Bi4HgSe7 in C2/m / a learned potential, on slabs that it relaxed and DFT didn't / ⟨γ⟩_Wulff (MLIP-relaxed slabs, not DFT-relaxed): 0.37 J m⁻² / Wulff area fraction of the main facet family from slabs relaxed with a machine-learning potential but not with DFT: 25 % / Wulff shape flatness (MLIP-relaxed slabs, no DFT relaxation): 1.25 / Wulff shape elongation (MLIP-relaxed slabs, no DFT relaxation): 1.085 / ECS sphericity from MLFF-relaxed slabs without DFT relaxation: 0.92